Simulation summary

According to r²SCAN, trigonal LiTlInF6 in P312 has a DOS effective mass md* of the conduction band of 2.9 m₀, a CB effective density of states at 300 K of 1.2e+20 cm^-3, a ΔE to next CB (same spin) of 4.02 eV, a mh* of 1.6 m₀, a density of states effective mass of holes of 1.9 m₀ and an effective density of states in the valence band at 300 K of 6.5e+19 cm^-3. According to r²SCAN, tetragonal ScZrTaO6 in P4_2nm has a DOS effective mass md* of the conduction band of 5.5 m₀, a CB effective density of states at 300 K of 3.2e+20 cm^-3, an energy offset of the second conduction band from the first of 0.00 eV, a mh* of 2.0 m₀, a density of states effective mass of holes of 2.0 m₀ and an effective density of states in the valence band at 300 K of 7.3e+19 cm^-3. At the r2SCAN+rVV10 level, trigonal Tl2PuBr6 in P-31m shows a DOS effective mass md* of the conduction band of 12 m₀, a CB effective density of states at 300 K of 9.9e+20 cm^-3, a ΔE to next CB (same spin) of 0.20 eV, a mh* of 0.83 m₀, a density of states effective mass of holes of 0.88 m₀ and an effective density of states in the valence band at 300 K of 2.1e+19 cm^-3. At the r²SCAN level, cubic Fr2TlAlH6 in Fm-3m shows a DOS effective mass md* of the conduction band of 1.6 m₀, a CB effective density of states at 300 K of 5.3e+19 cm^-3, an energy offset of the second conduction band from the first of 1.97 eV, a mh* of 0.43 m₀, a density of states effective mass of holes of 1.3 m₀ and an effective density of states in the valence band at 300 K of 3.7e+19 cm^-3. According to r2SCAN+rVV10, triclinic C8H2Ag5N5O9 in P-1 has a DOS effective mass md* of the conduction band of 2.8 m₀, a CB effective density of states at 300 K of 1.2e+20 cm^-3, an energy offset of the second conduction band from the first of 0.22 eV, a mh* of 8.5 m₀, a density of states effective mass of holes of 7.5 m₀ and an effective density of states in the valence band at 300 K of 5.1e+20 cm^-3. At the r²SCAN level, rhombohedral BiAm3Sn4O14 in R-3m shows a DOS effective mass md* of the conduction band of 4.7 m₀, a CB effective density of states at 300 K of 2.6e+20 cm^-3, a ΔE to next CB (same spin) of 0.06 eV, an energy distance to the bottom of the conduction band of opposite spin of 1.08 eV, a mh* of 4.8 m₀ and a density of states effective mass of holes of 4.5 m₀. According to r2SCAN+rVV10, cubic Tl3TaS4 in I-43m has a DOS effective mass md* of the conduction band of 5.1 m₀, a CB effective density of states at 300 K of 2.9e+20 cm^-3, an energy offset of the second conduction band from the first of 0.00 eV, a mh* of 1.1 m₀, a density of states effective mass of holes of 4.2 m₀ and an effective density of states in the valence band at 300 K of 2.2e+20 cm^-3. According to r²SCAN, Rb2Bi2Ga2O7 in P-3m1 has a DOS effective mass md* of the conduction band of 1.3 m₀, a CB effective density of states at 300 K of 3.7e+19 cm^-3, an energy offset of the second conduction band from the first of 0.98 eV, a mh* of 16 m₀, a density of states effective mass of holes of 16 m₀ and an effective density of states in the valence band at 300 K of 1.7e+21 cm^-3. According to r2SCAN+rVV10, rhombohedral NaSm2US6 in R3 has a DOS effective mass md* of the conduction band of 16 m₀, a CB effective density of states at 300 K of 1.7e+21 cm^-3, a ΔE to next CB (same spin) of 0.03 eV, a density of states effective mass of holes of 28 m₀, an effective density of states in the valence band at 300 K of 3.7e+21 cm^-3 and a VB1–VB2 splitting in the spin channel of the VBM of 0.63 eV. According to r²SCAN, trigonal K2OsCdH6 in P-3m1 has a DOS effective mass md* of the conduction band of 2.1 m₀, a CB effective density of states at 300 K of 7.4e+19 cm^-3, an energy offset of the second conduction band from the first of 0.53 eV, a mh* of 5.9 m₀, a density of states effective mass of holes of 16 m₀ and an effective density of states in the valence band at 300 K of 1.6e+21 cm^-3. At the r2SCAN+rVV10 level, PHF4 in P21/c shows a DOS effective mass md* of the conduction band of 5.9 m₀, a CB effective density of states at 300 K of 3.6e+20 cm^-3, an energy offset of the second conduction band from the first of 0.04 eV, a mh* of 3.2 m₀, a density of states effective mass of holes of 5.7 m₀ and an effective density of states in the valence band at 300 K of 3.4e+20 cm^-3. According to r²SCAN, SrCuBe2F8 in C2/m has a DOS effective mass md* of the conduction band of 14 m₀, a CB effective density of states at 300 K of 1.3e+21 cm^-3, a ΔE to next CB (same spin) of 3.92 eV, an energy distance to the bottom of the conduction band of opposite spin of 3.87 eV, a mh* of 18 m₀ and a density of states effective mass of holes of 14 m₀. At the r2SCAN+rVV10 level, monoclinic Rb2Cd3Br8 in C2/m shows a DOS effective mass md* of the conduction band of 0.39 m₀, a CB effective density of states at 300 K of 6e+18 cm^-3, an energy offset of the second conduction band from the first of 0.98 eV, a mh* of 6.7 m₀, a density of states effective mass of holes of 11 m₀ and an effective density of states in the valence band at 300 K of 9.8e+20 cm^-3. According to r²SCAN, hexagonal Na2TcH9 in P-62m has a DOS effective mass md* of the conduction band of 6.3 m₀, a CB effective density of states at 300 K of 4e+20 cm^-3, an energy offset of the second conduction band from the first of 0.12 eV, a mh* of 3.7 m₀, a density of states effective mass of holes of 4.5 m₀ and an effective density of states in the valence band at 300 K of 2.4e+20 cm^-3. At the r2SCAN+rVV10 level, PbInBrF2 in P21/m shows a DOS effective mass md* of the conduction band of 1.6 m₀, a CB effective density of states at 300 K of 5.1e+19 cm^-3, an energy offset of the second conduction band from the first of 0.00 eV, a mh* of 2.6 m₀, a density of states effective mass of holes of 6.5 m₀ and an effective density of states in the valence band at 300 K of 4.2e+20 cm^-3. According to r²SCAN, tetragonal RaAc2PdO5 in P4/mbm has a DOS effective mass md* of the conduction band of 15 m₀, a CB effective density of states at 300 K of 1.4e+21 cm^-3, an energy offset of the second conduction band from the first of 0.00 eV, a mh* of 3.5 m₀, a density of states effective mass of holes of 5.8 m₀ and an effective density of states in the valence band at 300 K of 3.5e+20 cm^-3. At the r2SCAN+U+rVV10 level, trigonal CoHfBr6 in P-31c shows a DOS effective mass md* of the conduction band of 14 m₀, a CB effective density of states at 300 K of 1.4e+21 cm^-3, a ΔE to next CB (same spin) of 0.52 eV, a mh* of 3.9 m₀, a density of states effective mass of holes of 7.8 m₀ and an effective density of states in the valence band at 300 K of 5.5e+20 cm^-3. According to r2SCAN+rVV10, rhombohedral KCmSe2 in R-3m has a DOS effective mass md* of the conduction band of 1.8 m₀, a CB effective density of states at 300 K of 6e+19 cm^-3, a ΔE to next CB (same spin) of 0.00 eV, a mh* of 0.96 m₀, a density of states effective mass of holes of 1.6 m₀ and an effective density of states in the valence band at 300 K of 5.1e+19 cm^-3. According to r²SCAN, YTiIrO6 in C2/c has a DOS effective mass md* of the conduction band of 6.1 m₀, a CB effective density of states at 300 K of 3.8e+20 cm^-3, a ΔE to next CB (same spin) of 0.11 eV, a mh* of 7.2 m₀, a density of states effective mass of holes of 8.7 m₀ and an effective density of states in the valence band at 300 K of 6.5e+20 cm^-3. According to r2SCAN+rVV10, trigonal CsPbScCl6 in P312 has a DOS effective mass md* of the conduction band of 33 m₀, a CB effective density of states at 300 K of 4.7e+21 cm^-3, an energy offset of the second conduction band from the first of 0.00 eV, a mh* of 15 m₀, a density of states effective mass of holes of 12 m₀ and an effective density of states in the valence band at 300 K of 9.9e+20 cm^-3. According to r²SCAN, tetragonal La2Cu2O2SeS in P4mm has a DOS effective mass md* of the conduction band of 0.88 m₀, a CB effective density of states at 300 K of 2.1e+19 cm^-3, an energy offset of the second conduction band from the first of 0.29 eV, a mh* of 0.99 m₀, a density of states effective mass of holes of 2.2 m₀ and an effective density of states in the valence band at 300 K of 8.4e+19 cm^-3. According to r²SCAN, cubic Ra2YbSbO6 in Fm-3m has a DOS effective mass md* of the conduction band of 8.5 m₀, a CB effective density of states at 300 K of 6.3e+20 cm^-3, a ΔE to next CB (same spin) of 3.41 eV, a mh* of 4.0 m₀, a density of states effective mass of holes of 5.1 m₀ and an effective density of states in the valence band at 300 K of 2.9e+20 cm^-3. At the r²SCAN level, Sc3AlO6 in R-3 shows a DOS effective mass md* of the conduction band of 3.4 m₀, a CB effective density of states at 300 K of 1.6e+20 cm^-3, an energy offset of the second conduction band from the first of 0.09 eV, a mh* of 2.8 m₀, a density of states effective mass of holes of 7.3 m₀ and an effective density of states in the valence band at 300 K of 4.9e+20 cm^-3. According to r2SCAN+rVV10, Nb3SeI3Br4 in P3m1 has a DOS effective mass md* of the conduction band of 4.1 m₀, a CB effective density of states at 300 K of 2.1e+20 cm^-3, an energy offset of the second conduction band from the first of 0.75 eV, a mh* of 7.4 m₀, a density of states effective mass of holes of 17 m₀ and an effective density of states in the valence band at 300 K of 1.8e+21 cm^-3.